First-principles data

formula & system & method & remark & result \\
\hline
InGaZnO$_{4}$ in the amorphous phase & O atom (neighbours Ga at 1.89 Å (which has 4 O), In at 2.07 Å (5 O), In at 2.14 Å (4 O); 2.32 Å from the defect) at an O vacancy (charge +1; the missing O was bonded to 3 In and 1 Zn; nearest metals Zn at 1.8 Å, In at 2.0 Å, In at 2.3 Å, In at 2.5 Å and Ga at 3.6 Å) & DFT (r2SCAN) & not checked against measurements; a learned potential made the glass; this form is never the stable one in HSE06 & Fermi contact coupling A$_{iso}$ of ¹⁷O -70.0 MHz; smallest-magnitude principal value of the ¹⁷O hyperfine tensor -56.0 MHz; ¹⁷O hyperfine coupling A$_{yy}$ (intermediate-magnitude principal value) -56.0 MHz; largest-magnitude ¹⁷O A-tensor principal component -97.0 MHz \\
amorphous SiO$_{2}$ with 4.1 OH per 100 Å² of surface & reaction O-H* + Ru(C6H6)(chd) → O-Ru(C6H6)(chd·H)* (Ru(C6H6)(chd) = (benzene)(1,3-cyclohexadiene)ruthenium) at a full inhibitor layer of bis(dimethylamino)dimethylsilane (bound by SiMe2(NMe2)2 + H* → SiC4H12N* + C2H7N; 2.1 per nm²), 1.45 nm² cell, gas at 10 Pa & transition-state theory on ωB97M-V//r²SCAN+rVV10 & not checked against measurements; one patch of a glass that a learned potential made; the product can fall back, so it assumes a further step that takes 1 s; the slab has a lower form; with estimated vibrations & log10(r$_{net}$ / s⁻¹) per site at 150 °C, competing reactions neglected -21.1; log10(r$_{net}$ / s⁻¹) per site at 250 °C, competing reactions neglected -20.0; log10(r$_{net}$ / s⁻¹) per site at 350 °C, competing reactions neglected -19.2 \\